ordered Hf0.5Zr0.5S2, freestanding sheet, both in-plane lattice constants changed by +0.75%
functional: PBEsol
electron affinity (EA): 5.26 eV